[transition-state theory on optB88-vdW//r2SCAN+rVV10] bare Ru(0001), reaction [C4H10O3P]H* + HfCl4 → [C4H10O3P]HfCl3* + HCl at a full inhibitor layer of butylphosphonic acid (bound by BuPO3H2 → PC4H10O3* + ½ H2; 5.7 per nm²), less one molecule per cell,, 1.57 nm² cell, gas at 10 Pa (remark: not checked against measurements; a higher saddle may lie on the way; from a constrained structure, not a true saddle; the reference layer relaxed to a lower form; the top may be a constrained point on the way into the layer; with estimated vibrations): Arrhenius activation energy at 250 °C, relative to the adsorbed state = 1.33 eV, log10 of the first-order rate constant for reaction of the adsorbed species, in s⁻¹, at 250 °C = -0.5, log10(k_rev/s⁻¹) at 250 °C = -13.6, log10 γ (γ = reaction probability per collision) at 250 °C = -13.5
[transition-state theory on HSE06-D3(BJ)//r2SCAN+rVV10] amorphous WO3 with 4.1 OH per nm² (a model of tungsten's native oxide), reaction C5H13O3Si* + H2 → C5H14O3Si + H* at a full inhibitor layer of trimethoxy(propyl)silane (bound by Si(nPr)(OMe)3 + H* → SiC5H13O2* + CH4O; 2.0 per nm²), 1.46 nm² cell, gas at 10 Pa (remark: r2SCAN+rVV10 missed its lab check on layers' densities and losses; one patch of a glass that a learned potential made; the reference surface relaxed to a lower form): log10(k_rev/s⁻¹) at 250 °C = 6.8, base-10 logarithm of the product desorption rate constant in s⁻¹ at 250 °C = 12.6, log10 γ (γ = reaction probability per collision) at 250 °C = -22.5
[transition-state theory on optB88-vdW//r2SCAN+rVV10] amorphous HfO2 surface of 6.7 OH/nm² carrying the O-WF5* product of the WF6 step O-H* + WF6 → O-WF5* + HF, reaction WF5* + H2 → WHF4* + HF, 1.19 nm² cell, gas at 10 Pa (remark: not checked against measurements; one patch of a glass that a learned potential made; the precursor's own reaction is doubtful): Arrhenius activation energy at 250 °C, relative to the adsorbed state = 1.71 eV, log10 of the first-order rate constant for reaction of the adsorbed species, in s⁻¹, at 250 °C = -5.9, log10(k_rev/s⁻¹) at 250 °C = 3.1, Arrhenius activation energy for desorption of the gaseous product at 250 °C = 0.33 eV, base-10 logarithm of the product desorption rate constant in s⁻¹ at 250 °C = 12.3, log10 γ (γ = reaction probability per collision) at 250 °C = -19.0
[transition-state theory on optB88-vdW//r2SCAN+rVV10] clean (110) surface of tungsten, reaction [C4H9S]* + Hf(MeCp)2Me2 → Me* + [C4H9S]Hf(MeCp)2Me (Hf(MeCp)2Me2 = dimethylbis(methylcyclopentadienyl)hafnium) at a full inhibitor layer of butanethiol (bound by BuSH → C4H9S* + ½ H2; 6.1 per nm²), less one molecule per cell,, 1.48 nm² cell, gas at 10 Pa (remark: not checked against measurements; from a constrained structure, not a true saddle; the reference layer relaxed to a lower form; with estimated vibrations): log10 of the first-order rate constant for reaction of the adsorbed species, in s⁻¹, at 250 °C = -43.4